DFT results

pristine TiN(100), N atom (bonded to H and 2 C, and to Ti of the surface) of intact adsorbed HNEtMe, coverage 0.86 × 10¹⁴ cm⁻² by r²SCAN ΔSCF on r²SCAN+rVV10 geometries (remark: not checked against measurements) -> initial-state part of the N 1s shift (relative to N bonded to H and 2 C in gaseous HNEtMe, after adding the adsorbate-free surface's work function) 1.52 eV
SiO2 layer on the (1-100) surface of GaN, N atom (bonded to 1 Si at 1.76 Å and 3 Ga at 1.93 to 2.00 Å; 2.0 Å from the defect's centre; 0.9 Å into the GaN from the interface) at a Ga dangling bond (backed by three N) (charge 0; spin moment 1 μB; 0.7 Å into the GaN from the interface) in a stack by PBEsol ΔSCF on HSE06 geometries (remark: atoms' shifts narrowly missed their lab check; one small model of the interface) -> initial-state part of the N 1s shift (relative to the same atom without the defect) 0.14 eV, final-state (screening) part of the N 1s shift (relative to the same atom without the defect) -0.17 eV